Hf3CN2 [Immm, no. 71], (010)-oriented surface / r2SCAN meta-GGA / work function φ 2.36 eV
Hf2N [P42/mnm], (110) surface / r2SCAN meta-GGA / work function φ 3.57 eV
Al2Fe3Si4 [Cmcm, no. 63], (114)-oriented surface, nonmagnetic calculation / r2SCAN meta-GGA / work function φ 4.71 eV
Cu2SrSb2 [P4/nmm, no. 129], (112)-oriented surface / r2SCAN+rVV10 / work function φ 4.10 eV
Sc3Te [Cmcm, no. 63], (010)-oriented surface / r2SCAN meta-GGA / work function φ 3.74 eV
trinickel silicide [Pm-3m, no. 221], (110)-oriented surface, nonmagnetic calculation / r2SCAN meta-GGA / work function φ 4.78 eV
Zr2Ti3Ge4 [P21/c], (11-1) surface / r2SCAN meta-GGA / work function φ 4.40 eV
Nd5Bi4Te [I4/m], (310) surface / r2SCAN+rVV10 / work function φ 3.57 eV
NbIrSi [Pnma], (012) surface / r2SCAN meta-GGA / work function φ 4.45 eV
MnP-type vanadium monoarsenide, (101)-oriented surface / r2SCAN meta-GGA / work function φ 4.87 eV
GaReGe [I4mm, no. 107], (110)-oriented surface / r2SCAN meta-GGA / work function φ 4.38 eV
Al6TaTi [P4/mmm, no. 123], (101)-oriented surface / r2SCAN meta-GGA / work function φ 4.35 eV
orthorhombic NbSrO3, (100)-oriented surface / r2SCAN meta-GGA / work function φ 2.72 eV
Chevrel-phase Mo3Se4, (11-23)-oriented surface / RPBE / work function φ 5.13 eV
Sn2CuPt [P-3m1, no. 164], (10-10)-oriented surface / r2SCAN meta-GGA / work function φ 4.45 eV
Ta4Os [R-3m], (11-20) surface / r2SCAN meta-GGA / work function φ 4.71 eV
Al2RhFe4 [R-3m, no. 166], (10-14)-oriented surface / r2SCAN meta-GGA / work function φ 4.22 eV
Hf5CuPb3 [P63/mcm], (21-30) surface / r2SCAN meta-GGA / work function φ 4.23 eV
Fe2Co3Al [Cmmm], (131) surface / r2SCAN meta-GGA / work function φ 4.85 eV
GaCu3Nb2 [P6_3/mmc, no. 194], (21-30)-oriented surface / r2SCAN meta-GGA / work function φ 4.29 eV
MoScN2 [C2/m, no. 12], (101)-oriented surface / r2SCAN meta-GGA / work function φ 2.71 eV
MnCoAl5 [Cmcm], (010) surface / r2SCAN meta-GGA / work function φ 4.16 eV
CoNiAl2 [P4/mmm], (102) surface / r2SCAN meta-GGA / work function φ 4.79 eV
CoSi26C27 [F-43m, no. 216], (110)-oriented surface / r2SCAN meta-GGA / work function φ 5.24 eV